Calculated properties

Ir(C₂H₄)₂(acac)/O₃/H₂ ABC-type thermal ALD process for Ir on Ir(111), doses: 10 Pa for 2 s then 100 Pa for 10 s then 100 Pa for 10 s, with 5 s purges, acac: acetylacetonate
functional: a mean-field microkinetic model on rev-vdW-DF2 (worse than guessing on published processes)
remark: this model missed its lab check; the model has no sink for the precursor's carbon, so any that stays limits growth; etching; that may be false, as this functional puts deposition too far uphill; etching may be this functional's error
net growth per cycle of iridium at a deposition temperature of 400 °C: -0.16 atoms/nm²